Calculated properties

With DFT-PBEsol, we obtain for Ca2Sc2CAs2 (space group P-6m2) (+3.6% uniaxial strain along [0001]) a cell volume per atom of 23.1 Å³ per atom.

With rVV10, we obtain for Hf2TiN3 (space group C2/m) (Immm order) an electronic density of states near the Fermi level (within about 0.4 eV) of 0.386 states/eV per atom.

Calculations on AlScLa2O6 (space group I4/m) (ε_biax = +1% in the (001) plane) with MACE-MPA-0 (machine-learned potential) yield an elastic strain energy of 2.212 meV atom⁻¹ and an average of the two in-plane principal stresses (tension taken as positive) of 2.837 GPa.

With DFT (r2SCAN), we obtain for WNiSrBaO6 (space group F-43m) (+0.8% strain applied along the [001] axis) a crystallographic density Dx of 7.316 g/cm³, a mean nearest-neighbor separation of 2.120 Å, a shortest center-to-vertex distance in the Sr coordination polyhedron of 2.819 Å, a maximum first-shell Sr–neighbour separation r_max of 2.833 Å and a mean lateral strain ε_lat of -0.243 %.

With DFT-PBEsol, we obtain for TaW2Mo (space group P2/m) (-1% uniaxial strain along [010]) an electronic density of states near the Fermi level (within about 0.2 eV) of 0.376 states/eV per atom, an average electron speed at the Fermi level of 7.751 10⁵ m/s, an elastic strain energy of 1.721 meV atom⁻¹ and a uniaxial stress (+ tensile, − compressive) of -3.239 GPa.

With DFT-PBE, we obtain for LuYLa2O6 (space group P3m1) (remark: doubtful) a hole eff. mass (directional harmonic avg.) of 1.270 m_e.

Calculations on SnBiSbS4 (space group I-4m2) with DFT-PBE yield a cell volume per atom of 25.8 Å³ per atom.

Calculations on TaYLi4O6 (space group C2) (+0.8% strain applied along the [100] axis) with DFT-PBE yield a calculated band gap of 4.10 eV.